DFT results

According to r2SCAN, Rb2Ba4Ti2O9 in I4/m has a G-modulus of 27 GPa and a tensile modulus of 70 GPa.
According to r2SCAN, Sc3HfSiO4(AsO4)3 in P-4m2 has a heat of formation of -2.70 eV atom⁻¹.
According to r2SCAN, NiPt2Si3 in P2_12_12_1 has a bulk modulus B0 of 187 GPa.
According to an optimally tuned hybrid (PBE-based), LaGaTe2 in P2_1/m has a short-range HFX fraction αSR (tuned) of 23.7 % and a position variance ⟨r²⟩ − ⟨r⟩² of the tuning Wannier function of 7.38 Å².
At the HSE06 level, KTlIn2Se4 in P4/mcc shows a theoretical smallest direct band-gap energy Eg,dir of 2.75 eV and a theoretical Eg^SOC of 2.42 eV.
At the the study of doping limits (r²SCAN+rVV10, against HSE06's band edges) level, YCu3I6 in Pmn2_1 shows a p-type pinning energy relative to the VBM of 0.42 eV and an n-type Fermi-level limit below EC of 1.49 eV.
At the r2SCAN level, Al4Si3P8 in P3m1 shows a cell volume per atom of 19.9 Å³/atom.
According to r2SCAN, LaTaNi2Si2 in P-3m1 has a mass density of 8.03 g/cm³, an E_hull (compound itself excluded from the hull) of 39 meV/atom, a crystal binding energy relative to isolated atoms of 5.79 eV atom⁻¹ and a density of states at the Fermi level of 0.68 per eV per atom.
At the r²SCAN+rVV10 level, SrSnSe2 in P2_1/c shows a magnetic moment of 0.00 Bohr magnetons per atom.
At the HSE06 with spin-orbit coupling level, GaB4As5 in I-4m2 shows an Eg,dir − Eg (HSE06+SOC) of 0.00 eV and a decrease in the HSE06 bandgap on including SOC of 0.08 eV.
According to the study of adsorption in HSE06 (starting from r²SCAN's structures), Mo9Zn7Al20 (100) in C2/m has a HSE06 ΔE_ads(H) of -0.62 eV, a HSE06 ΔE_ads(N) of -0.90 eV and an E_ads(H) − E_ads(N) (HSE06) of 0.28 eV.
At the r2SCAN level, CsHf10CoZn3Bi4 in P4mm shows a G-modulus of 26 GPa and a tensile modulus of 68 GPa.